Calculated properties

At the ωB97M-V/SMD//B3LYP-D4 level, Si-N bond breaking in silicon nitride (modeled by the cluster SiF3-N(SiH3)2) by H2O with assistance from F⁻ in aqueous solution (3 further explicit waters, etchant at 1 mol/L, an alternative to the lowest path found, associative path) (remark: this method missed its lab check; ωB97M-V's Si-N barriers are far below those from measured etch rates) shows a Gibbs energy barrier at 25 °C (largest rise from the reactants or any minimum reached first) of 73.8 kJ/mol.
According to LAK on r2SCAN geometries, an O atom (bonded to 3 Ga; 3.74 Å from the defect) at an O vacancy holding two H (charge 0; as two H on metals; the missing O was bonded to 1 In, 1 Ga and 2 Zn; nearest metals Ga at 1.9 Å, Zn at 2.2 Å, In at 2.4 Å, Zn at 2.5 Å and Ga at 3.5 Å) in amorphous InGaZnO4 generated with a cooling rate of 3 K/ps (remark: such values missed their lab check; a learned potential made the glass) has a quadrupole coupling C_Q of ¹⁷O of 3.77 MHz.
At the LAK on r2SCAN geometries level, an O vacancy (charge +1; the missing O was bonded to 1 Ga and 3 Zn; nearest metals Ga at 1.8 Å, Zn at 2.3 Å, Zn at 2.3 Å, Zn at 2.4 Å and Zn at 3.5 Å) in amorphous gallium zinc oxide with an atomic Ga:Zn ratio of 1:5 (remark: not checked against measurements; a learned potential made the glass; this form is never the stable one in HSE06) shows a standard deviation of the whole ESR pattern from In, Ga and H hyperfine splittings of 70.3 mT, a standard deviation of the whole ESR pattern from In, Ga and H hyperfine splittings (without the nucleus that adds most) of 0.8 mT and a participation ratio of the spin (as a share of a cell of about 150 atoms) of 0.045.
At the PBE0-D3(BJ)//ωB97X-D3(BJ) level, the gas-phase dissociative electron attachment e⁻ + GeEt2Cl2 → GeEt2Cl + Cl⁻ (remark: not checked against measurements) shows a thermochemical threshold energy at 0 K of 0.74 eV.
According to HSE06 on r2SCAN+rVV10 geometries, an α-In2Se3-type monolayer of In2Se3 in its polar form (the polar form is taken with its fourfold metal below and sixfold above, in an applied vertical field D/ε0, positive upward, atoms held fixed) (remark: not checked against measurements) has a computed band gap at -2 V/nm of 1.640 eV, a computed band gap at 0 V/nm of 1.560 eV and a computed band gap at 2 V/nm of 1.477 eV.
According to LAK + Landauer transport, silicon at a Σ3 (112)[1-10] symmetrical tilt grain boundary in face-centered cubic rhodium (substituting for Rh, 2.83 solute atoms per nm²) (remark: the same calculation in r2SCAN missed its lab check on pure metals' clean boundaries; may not be converged) has a specific resistance added to the clean boundary's of 0.114 fΩ m², a specific resistance of 0.461 fΩ m², a mean electron reflection probability of 51.8 % and a Landauer conductance per area of 1.123 ×10¹⁵ S/m².
At the r2SCAN+rVV10 level, CH4 adsorbed on the clean m-HfO2(-111) surface (coverage 0.76 per nm², intact) shows a net Bader charge on the adsorbate of 0.01 e and a vacuum level shift on adsorption of -0.17 eV.
At the rev-vdW-DF2 level, NH3* → NH2* + H* on EtCp-precovered Ru(0001) (1.3 EtCp/nm²) (1.59 nm² cell) shows a N-H distance in the transition state (breaking bond) of 1.55 Å, a magnitude of the transition state's imaginary frequency (rigid slab) of 1138 cm-1, a net Bader charge on the adsorbate in the transition state of -0.27 e and a zero-point correction to the forward barrier of -0.25 eV.
At the transition-state theory on r2SCAN+rVV10 level, MoCl5 adsorbed on a full inhibitor layer of pentanenitrile (bound by BuCN → C5H8N* + ½ H2; 2.6 per nm²) on bare Mo(110) (1.54 nm² cell) (remark: not checked against measurements; with estimated vibrations) shows a Arrhenius activation energy of molecular desorption (400 °C) of 2.30 eV, a log10 of the prefactor of molecular desorption in s⁻¹ (400 °C) of 18.1, a log10 of the rate constant of molecular desorption in s⁻¹ (250 °C) of -4.2, a log10 of the rate constant of molecular desorption in s⁻¹ (400 °C) of 0.8 and a log10 of the rate constant of molecular desorption in s⁻¹ (550 °C) of 3.9.
At the LAK on r2SCAN geometries level, a Ga atom (bonded to 5 O; 3.81 Å from the defect) at interstitial H (charge -1; as a hydroxyl; nearest metals Ga at 2.6 Å, Ga at 2.6 Å, Ga at 2.7 Å, Ga at 2.8 Å and Ga at 2.8 Å) in amorphous In-Ga oxide (In:Ga = 1:5) (remark: such values missed their lab check; a learned potential made the glass; metals trap two of the electrons, and in HSE06 such forms are almost never as stable as charge +1; includes a lasting rearrangement of the glass) shows a quadrupole coupling C_Q of ⁷¹Ga of 12.5 MHz.
According to ωB97X-D3(BJ), gaseous FeH2(CO) (name: carbonyldihydridoiron) (remark: a ground state's spin is unsure) has a Fe-H distance (center to ligand) of 1.637 Å, a Fe-C distance of 2.113 Å, a smallest C-Fe-H angle of 112 degrees, a largest C-Fe-H angle of 113 degrees and a H-Fe-H angle of 136 degrees.
According to RPBE//rev-vdW-DF2, HMe-amd adsorbed on Ru/Si-terminated CsCl-type RuSi(110) (HMe-amd: N,N'-dimethylacetamidine) (remark: the same calculation in rev-vdW-DF2 missed its lab check) has an adsorption energy (negative if bound) of -0.16 eV and a formation energy (against CH4(g), NH3(g) and H2(g)) of 5.16 eV.
According to DD-PBE0 on HSE06 geometries, nitrogen in an interstitial position in cubic GaAs (charge 0, spin 1/2, about C2v symmetry, nucleus: Ga with 1 N at 1.92 Å and 3 As at 2.42 to 2.56 Å, 3.01 Å from the atom with the most spin, mean of 2 alike) has a net spin on the atom (in its Voronoi cell) of 0.014 electrons.
According to RPBE on rescaled rev-vdW-DF2 geometries, Cl substituting for one Al atom at a depth of 2.1 Å in Al/Ni-terminated NiAl(110) (remark: the same calculation in rev-vdW-DF2 missed its lab check on pure metals) has a substitution energy (Cl taken from gaseous HCl minus ½ H2, Al returned to solid Al) of 4.68 eV and a segregation energy (from the like site 4.2 Å deep, negative if this site is favored) of -0.13 eV.
At the PBE0-D3(BJ) level, gaseous Cu(hfac)2(NH3) (hfac: hexafluoroacetylacetonato) shows a shortest Cu-O distance (centre to ligand) of 1.935 Å, a longest Cu-O distance (centre to ligand) of 2.195 Å, a Cu-N distance (centre to ligand) of 2.015 Å, an intrinsic atomic orbital charge on the central Cu of 1.31 e and a Bader charge on the central Cu of 1.28 e.
According to HSE06 + Boltzmann transport with a constant mean free path, perovskite CaNiH3 (r2SCAN structure) (remark: not checked against measurements) has a transverse orbital magnetoresistance Δρ/ρ (averaged over three axes, with field times mean free path at 100 T nm) of 0.34 %, a transverse orbital magnetoresistance Δρ/ρ (averaged over three axes, with field times mean free path at 1000 T nm) of 13 %, a longitudinal orbital magnetoresistance Δρ/ρ (averaged over three axes, with field times mean free path at 100 T nm) of 0.067 % and a longitudinal orbital magnetoresistance Δρ/ρ (averaged over three axes, with field times mean free path at 1000 T nm) of 1.1 %.
According to DFT (r2SCAN), an O atom (bonded to 4 In; 2.27 Å from the defect) at an O vacancy holding one H (charge -1; as H on metal; the missing O was bonded to 4 In; nearest metals In at 1.7 Å, In at 2.2 Å, In at 2.3 Å, In at 2.6 Å and In at 3.7 Å) in amorphous mixed oxide of indium, gallium and zinc in the atomic proportions 5:1:6 (remark: such values missed their lab check; a learned potential made the glass; it may ionize in a larger cell; metals trap two of the electrons, and in HSE06 such forms are almost never as stable as charge +1) has a quadrupole coupling C_Q of ¹⁷O of -2.00 MHz and a field-gradient asymmetry η of 0.60.
At the LAK on r2SCAN geometries level, 3C-SiC (F-43m) with Sb on 3.12% of the Si sites (1.5×10²¹ cm⁻³) (periodic array of neutral dopants, at the undoped r2SCAN lattice, no spin-orbit coupling) (remark: not checked against measurements) shows a Fermi level above the conduction band edge (undoped host with as many electrons in jellium) of 0.631 eV.
According to CCSD(T)//ωB97X-D3(BJ), TaI5 + N2H4 → Ta(NH2NH)I4 + HI (gas-phase protonolysis) (remark: the same calculation in ωB97M-V missed its lab check on transition metals' reaction enthalpies) has a reaction enthalpy at 298 K of -35.3 kJ/mol.
At the ωB97M(2)//PBE0-D3(BJ) level, the gas-phase reaction ZrH2 → ZrH + H (remark: not checked against measurements; a ground state's spin is unsure; spin-orbit coupling is treated only roughly) shows a bond dissociation enthalpy at 298 K of 299.8 kJ/mol.
According to r2SCAN on r2SCAN+rVV10 geometries, a C atom (in C3H9Al; bonded to 3 H and Al; C-Al 2.03 Å) of the adsorbed product of the step O-SiMe3* + Al2Me6 → O-Al2Me5* + SiMe4 (earlier: SiMe3(NMe2) binds at O-H and loses NMe2 as HNMe2) on α-cristobalite SiO2(101) surface with 4.9 single silanol groups per nm² (coverage 0.61 per nm²) (remark: the product may have lower forms) has a Bader charge of C (ground state) of -0.77 e, a Bader charge of C (with the core hole, counting its charge) of -1.45 e and an adsorbate's gain of Bader electrons with the core hole (which overstates the charge transfer) of 0.08.
At the RPBE ΔSCF on r2SCAN+rVV10 geometries level, a surface Al atom (bonded to 6 Ru and 3 Al, and to Cl of the adsorbate; level with the adsorbate-free surface's top heavy atom) beside reacted SiHCl3 (split into Cl2Si (on Ru), H (on Ru) and Cl (on Al and Ru)) on bare RuAl(110) (coverage 1.00 per nm²) (remark: its lab check passed, but had no case like this; other products may be lower) shows a core-level Al 2p3/2 binding-energy shift (relative to the substrate's own line) of 0.63 eV.
At the HSE06 (relaxed in HSE06) level, oxygen vacancy in amorphous gallium–zinc oxide (Ga:Zn atomic ratio 5:1) (174-atom sample no. 4) (remark: a learned potential made the glass; not checked against measurements) shows a long-range migration barrier from the deepest site (charge +2) of 1.40 eV.
At the r2SCAN+rVV10 level, a slab model of the orthorhombic Pca21 ZrO2 (001) surface (free-standing, 8 cation layers) (polar axis c, in-plane lattice relaxed, with areas as cut, bare, faces named by its polarization as cut) (remark: this method missed its lab check; the film left that phase as it relaxed, and what it became depends on the search) shows a change from the bulk in the spacing between cation layers 7 and 8 (counted from the polarization's positive face) of 3.4 %.
According to transition-state theory on optB88-vdW//r2SCAN+rVV10, methylsilane adsorbed on amorphous Si2N2O with 1.7 NH2, 3.4 OH and 3.4 NH per nm² (1.18 nm² cell, gas at 10 Pa) (remark: not checked against measurements; one patch of a glass that a learned potential made; the slab has a lower form) has a log10 of the equilibrium fractional coverage by the intact molecule, ignoring reactions (250 °C) of -7.0.
According to hybrid DFT (HSE06), an interstitial O2 molecule in amorphous In-Zn oxide (In:Zn = 2:1) (at a site beside a void where it rests at charge 0 as a triplet O2 molecule, with O bonded to no metal, and O bonded to no metal, Fermi level at the conduction band minimum, against O2 gas) (remark: a learned potential made the glass; not checked against measurements, and a related check on crystals missed; without dispersion; one site in one model) has a formation energy (charge 0) of 0.59 eV, a formation energy (charge -1) of -0.01 eV and a formation energy (charge -2) of 0.33 eV.
According to rev-vdW-DF2, SiClI2/IrSi(011), Si-terminated, axes b < a < c (remark: this method missed its lab check; some starts fell apart, so it may be short-lived) has a formation energy (against HCl(g), SiH4(g), HI(g) and H2(g)) of -4.11 eV.
According to CCSD(T)//ωB97X-D3(BJ), gaseous TiClBr2 (name: dibromochlorotitanium) (remark: not checked against measurements; a large triples correction) has an adiabatic ionization energy of 8.61 eV.
According to rev-vdW-DF2, N(CH3)3 adsorbed on Ni(111) has a shortest bond from adsorbate N to surface Ni of 2.11 Å and a C-N bond length within the adsorbate of 1.48 Å.
According to DFT-PBEsol, La-doped m-ZrO2 (P21/c), 6.25 cat% La, with 1.56% compensating O vacancies (clamped to the polar phase's (001) plane at -2% biaxial strain, in its own lowest orientation, one quasi-random Zr30La2O63 cell) (remark: not checked against measurements) has a mean static permittivity (at fixed strain) of 20.4, a static permittivity normal to the film (at fixed strain, with its long axis along the film's normal and its twofold axis in the film's plane) of 17.6, a mean optical permittivity of 5.32, a lowest principal static permittivity (at fixed strain) of 17.4, a middle principal static permittivity (at fixed strain) of 21.4 and a highest principal static permittivity (at fixed strain) of 22.5.
At the r2SCAN + T-matrix and Boltzmann transport level, a tungsten atom occupying a boron lattice site in cubic BP (charge +1, 2 unpaired electrons, no free-carrier scattering, 1e20 defects/cm³) (remark: this method missed its lab check on dopants that give free carriers; leaves out scattering by the defect's spin or reorientation) shows a lattice thermal conductivity at 300 K (with only the defect's mass change) of 123 W/(m K) and a lattice thermal conductivity at 300 K (with only the defect's force-constant change) of 187 W/(m K).
According to r2SCAN-D4//ωB97X-D3(BJ), the gas-phase dissociative electron attachment e⁻ + RhI2 → RhI + I⁻ (remark: not checked against measurements; a ground state's spin is unsure) has a thermochemical threshold energy at 0 K of -0.62 eV.